Simulation summary

Calculations on InSc₃N₂ in #194 with r²SCAN yield an elastic shear modulus of 92.8 GPa, a modulus of elasticity in tension of 225 GPa, a Poisson's ratio of 0.21, a ρ_calc of 5.08 g/cm³, a bulk modulus under hydrostatic loading of 130 GPa and a universal anisotropy index A^U of 0.07.